Task: estimate the HLE17 result for Re2Nb2S7Te (space group Pm, monoclinic) (under uniaxial strain of +1.5% in the [010] direction, other dimensions fixed) (remark: doubtful: the gap is so narrow that the bands may be inverted).
Answer: orientationally averaged effective hole mass (harmonic average) 1.893 mₑ

Task: estimate the r²SCAN result for NaO2Br (space group C2/c, monoclinic).
Answer: orientationally averaged effective hole mass (harmonic average) 3.715 mₑ

Task: estimate the r2SCAN+D3(BJ) result for CH4 (space group I-43m, cubic) (pressure: 1.5 GPa) (remark: doubtful: two programs disagree under rVV10).
Answer: orientationally averaged effective hole mass (harmonic average) 1.547 mₑ

Task: estimate the revTPSS result for Cu2K4AsSb (space group Amm2, orthorhombic) (under uniaxial strain of -3% in the [100] direction, other dimensions fixed).
Answer: orientationally averaged effective hole mass (harmonic average) 1.616 mₑ

Q: What does mBEEF give for Ba4AsTe2I (space group I4/mmm, tetragonal) (lattice parameters set to Ba4SbTe2I values)?
A: The orientationally averaged effective hole mass (harmonic average) is 0.694 mₑ.

Q: What does r2SCAN+D3(BJ) give for C2As2F12N2Te4 (space group P21/c, monoclinic) (pressure: 4 GPa) (remark: doubtful)?
A: The orientationally averaged effective hole mass (harmonic average) is 1.935 mₑ.

Task: estimate the rVV10 result for C8H8ClNO6 (space group P-1, triclinic) (pressure: 4 GPa) (remark: doubtful).
Answer: orientationally averaged effective hole mass (harmonic average) 3.117 mₑ

Task: estimate the r²SCAN result for SnZrMg2O6 (space group R3, rhombohedral) (remark: doubtful).
Answer: orientationally averaged effective hole mass (harmonic average) 2.857 mₑ

Task: estimate the AM05 result for Ag2POF5 (space group Imm2, orthorhombic) (lattice parameters set to Ag2AsOF5 values) (remark: doubtful).
Answer: orientationally averaged effective hole mass (harmonic average) 8.751 mₑ

Q: What does DFT-LDA give for MoBaO4 (space group I41/a, tetragonal) (pressure: 16 GPa)?
A: The orientationally averaged effective hole mass (harmonic average) is 2.728 mₑ.

Task: estimate the GGA-PBEsol result for ZnCd6S2Se5 (space group R3m, rhombohedral).
Answer: orientationally averaged effective hole mass (harmonic average) 0.192 mₑ

Q: What does r²SCAN give for MgPb4S3Se2 (space group I4mm, tetragonal) (+1.5% shear, axes [100] and [001]) (remark: doubtful: the cells may differ in a second way, such as a distortion that only some of them made, so their differences needn't come from the stated change)?
A: The orientationally averaged effective hole mass (harmonic average) is 0.295 mₑ, the energy difference ΔE with respect to the unstrained lattice is -1.060 meV per atom and the shearing stress is 0.010 GPa.

Task: estimate the SCAN result for GaBN2 (space group P-4m2, tetragonal) (under uniaxial strain of +2% in the [110] direction, other dimensions fixed) (remark: doubtful: the result may have an error that comes from the set-up or the analysis).
Answer: orientationally averaged effective hole mass (harmonic average) 0.545 mₑ

Task: estimate the DFT-LDA result for GeTiO4 (space group C2) (on the lattice of GeSiO4) (remark: doubtful).
Answer: orientationally averaged effective hole mass (harmonic average) 4.024 mₑ

Q: What does r2SCAN+rVV10 give for Cu3K2RbP2 (space group R-3m, rhombohedral) (+0.75% axial strain in the [11-20] direction)?
A: The orientationally averaged effective hole mass (harmonic average) is 0.748 mₑ, the energy difference ΔE with respect to the unstrained lattice is 0.137 meV per atom and the tension-positive uniaxial stress is 0.254 GPa.

Q: What does optB88-vdW give for tetragonal WBaO4 (+4.5% shear, axes [001] and [110]) (remark: doubtful)?
A: The orientationally averaged effective hole mass (harmonic average) is 3.220 mₑ.

Q: What does r²SCAN give for Al3In3As4Sb2 (space group Cm, monoclinic)?
A: The orientationally averaged effective hole mass (harmonic average) is 0.177 mₑ.

Task: estimate the WC result for SrSbS4 (space group P-1, triclinic).
Answer: orientationally averaged effective hole mass (harmonic average) 0.910 mₑ

Task: estimate the SCAN result for RbPH (space group P1, triclinic) (lattice parameters set to CsPH values) (remark: doubtful).
Answer: orientationally averaged effective hole mass (harmonic average) 2.877 mₑ

Task: estimate the GGA-PBEsol result for CdAuTlS2 (space group P2/c, monoclinic).
Answer: orientationally averaged effective hole mass (harmonic average) 0.903 mₑ, arithmetic mean of the Voigt and Reuss shear moduli 7.11 GPa, E_VRH 19.73 GPa, Poisson's ratio νH in the Hill approximation 0.388 and longitudinal wave velocity of the polycrystalline aggregate 2.234 km/s

Q: What does GGA-PBEsol give for perovskite InLaO3 (biaxial ε∥ = +2.4%, (001) plane) (remark: doubtful)?
A: The orientationally averaged effective hole mass (harmonic average) is 1.194 mₑ.

Q: What does GGA-PBEsol give for SrB2PbS6 (space group R-3) (remark: doubtful)?
A: The orientationally averaged effective hole mass (harmonic average) is 0.593 mₑ.

Task: estimate the r²SCAN result for GdSrF5 (space group P4/mmm, tetragonal) (remark: doubtful).
Answer: orientationally averaged effective hole mass (harmonic average) 2.437 mₑ

Q: What does PBEsol+D3 give for BiBa2Sb3Se8 (space group Cm, monoclinic)?
A: The orientationally averaged effective hole mass (harmonic average) is 0.548 mₑ.